Formula & Case & Theory & Remark & Result \\
\hline
α-cristobalite SiO2(101) with 4.9 single silanols per nm² & Al atom (bonded to 3 Cl, and to O of the surface) of intact adsorbed AlCl3, coverage 0.61 per nm² & r²SCAN ΔSCF on r²SCAN+rVV10 geometries & its lab check passed, but had no case like this; its calibration, in a metal, may not carry over & Al 2p3/2 BE (vs. E_vac of the adsorbate-free surface, one-point calibration to experiment) 81.06 eV \\
bare α-Al2O3(0001) & surface Al atom (bonded to 3 O, and to N of the adsorbate; 0.4 Å above the adsorbate-free surface's top heavy atom) beside intact adsorbed trisilylamine, coverage 0.73 per nm² & r²SCAN ΔSCF on r²SCAN+rVV10 geometries & its lab check passed, but had no case like this; its calibration, in a metal, may not carry over; at best metastable, as a reacted form is lower & Al 2p3/2 BE (vs. E_vac of the adsorbate-free surface, one-point calibration to experiment) 78.68 eV \\
AlN(0001), with NH2 on three in four of the top Al atoms and NH3 on the rest & Al atom (bonded to 2 C and Cl, and to N of the surface) of intact adsorbed AlMe2Cl, coverage 1.00 per nm² & HSE06 ΔSCF on r²SCAN+rVV10 geometries & its lab check passed, but had no case like this; the slab has an unscreened polarization field; the slab's own field lowers the top's lines by roughly 0.55 eV against the substrate's; its calibration, in a metal, may not carry over & Al 2p3/2 BE (vs. E_vac of the adsorbate-free surface, one-point calibration to experiment) 77.02 eV \\
clean RuAl(110) surface & surface Al atom (bonded to 6 Ru and 3 Al, and to C of the adsorbate; level with the adsorbate-free surface's top heavy atom) beside reacted CF (split into C (on Al and Ru) and F (on Al and Ru)), adsorption density 1.00 nm⁻² & r²SCAN ΔSCF on r²SCAN+rVV10 geometries & its lab check passed, but had no case like this; its calibration, in a metal, may not carry over; other products may be lower & Al 2p3/2 binding energy (referenced to the Fermi level, calibrated to one measured line) 72.15 eV \\
clean NiAl(110) surface & surface Al atom (bonded to 6 Ni and 4 Al, and to C of the adsorbate; level with the adsorbate-free surface's top heavy atom) beside intact adsorbed CH3, adsorption density 1.08 nm⁻² & PBEsol ΔSCF on r²SCAN+rVV10 geometries & its lab check passed, but had no case like this; its calibration, in a metal, may not carry over & Al 2p3/2 binding energy (referenced to the Fermi level, calibrated to one measured line) 72.67 eV \\
adsorbate-free Al (111) facet & surface Al atom (bonded to 9 Al, and to Cl of the adsorbate; 0.2 Å above the adsorbate-free surface's top heavy atom) beside reacted SiH2Cl2 (split into ClH2Si (on Al) and Cl (on Al)), adsorption density 0.91 nm⁻² & r²SCAN ΔSCF on r²SCAN+rVV10 geometries & its lab check passed, but had no case like this; other products may be lower & Al 2p3/2 binding energy (referenced to the Fermi level, calibrated to one measured line) 73.02 eV; Al 2p3/2 CLS relative to the substrate component 0.36 eV; initial-state contribution to the Al 2p3/2 core-level shift relative to the substrate peak 0.42 eV; screening component of the substrate-referenced aluminum 2p3/2 binding-energy shift -0.06 eV \\
bare Cu(111) & Al atom (bonded to 3 Cl, and to 3 Cu of the surface) of intact adsorbed AlCl3, coverage 1.14 per nm² & RPBE ΔSCF on r²SCAN+rVV10 geometries & its lab check passed, but had no case like this; its calibration, in a metal, may not carry over & Al 2p3/2 binding energy (referenced to the Fermi level, calibrated to one measured line) 73.85 eV \\
a-Si3N4 surface at coverages of 4.3 nm⁻² for NH2 and 4.3 nm⁻² for NH & Al atom (bonded to 3 Cl, and to N of the surface) of intact adsorbed AlCl3, adsorption density 0.86 nm⁻² & HSE06 ΔSCF on r²SCAN+rVV10 geometries & its lab check passed, but had no case like this; one small patch, and a learned potential made the glass; the surface is metastable, as it has a lower form; its calibration, in a metal, may not carry over & Al 2p3/2 BE (vs. E_vac of the adsorbate-free surface, one-point calibration to experiment) 78.75 eV \\
Cl-terminated Si(100)-(2×1) (one Cl per dimer atom) & Al atom (in C4H10AlO; bonded to O and C, and to Cl of the surface) of reacted AlMe2(OiPr) (split into C4H10AlClO (with Cl from the slab, with no bond to the surface) and CH3 (on Si)), adsorption density 0.85 nm⁻² & HSE06 ΔSCF on r²SCAN+rVV10 geometries & its lab check passed, but had no case like this; its calibration, in a metal, may not carry over; other products may be lower & Al 2p3/2 BE (vs. E_vac of the adsorbate-free surface, one-point calibration to experiment) 79.60 eV \\
gaseous tris(tert-butyl)aluminium (Al(tBu)3) & Al atom (bonded to 3 C), free molecule & RPBE ΔSCF on r²SCAN+rVV10 geometries & its lab check passed, but lacked some of these elements; its calibration, in a metal, may not carry over & aluminum 2p3/2 ionisation energy referred to the vacuum level and calibrated against one measured line 78.65 eV \\
gaseous tris(diethylamido)aluminium (Al(NEt2)3) & Al atom (bonded to 3 N), free molecule & RPBE ΔSCF on r²SCAN+rVV10 geometries & its lab check passed, but lacked some of these elements; its calibration, in a metal, may not carry over & aluminum 2p3/2 ionisation energy referred to the vacuum level and calibrated against one measured line 78.40 eV \\